First-principles data

monoclinic HfO2 (P21/c), Sc on Hf's site next to interstitial H, charge -1, spin 1/2, about C1 symmetry, nucleus: Hf with 7 O at 2.04 to 2.26 Å, 5.79 Å from the atom with the most spin by HSE06 (remark: hardly checked against measurements for such a metal; this charge is never the stable one; the orbital term is left out, and may be large; the isotropic part lacks core polarization) => hafnium-177 hyperfine interaction tensor eigenvalue closest to zero 21.2 MHz, principal component of A(¹⁷⁷Hf) with the second-largest magnitude 22.3 MHz, hafnium-177 hyperfine interaction tensor eigenvalue farthest from zero 22.9 MHz
amorphous In-Ga-Zn-O (In:Ga:Zn = 2:3:1), O atom (bonded to 2 In and 1 Ga; 2.17 Å from the defect) at an O vacancy holding two H (charge +2; as one H on metal and a hydroxyl; the missing O was bonded to 2 In and 1 Ga; nearest metals Ga at 1.8 Å, In at 2.1 Å, In at 2.5 Å, Ga at 2.9 Å and Zn at 3.1 Å) by r²SCAN (remark: such values missed their lab check; a learned potential made the glass) => ¹⁷O quadrupolar coupling constant C_Q 4.81 MHz, electric field gradient asymmetry parameter 0.08
otherwise hydrogen-terminated Si(111) surface, band of the Si-H stretch of SiH bonded to three Si (one mode per cell) at the reacting site after the step Si2H6(g) → Si2H5* + H* (at two neighbouring top atoms (bare Si and bare Si)), 1.2 nm² per periodic cell by rev-vdW-DF2 (remark: the product may have lower forms) => average length of the stretching bonds 1.509 Å
bare Ru(0001), band of the Ru-O stretch of O bonded to Mo and Ru (one mode per cell) at the reacting site after the step MoO2Cl* → MoO2* + Cl* (earlier: MoO2Cl2 dissociates at its bond to Cl), 1.0 nm² cell by rev-vdW-DF2 (remark: not checked against measurements; the product may have lower forms) => IIR per cell (E ⊥ surface) 5.1 km/mol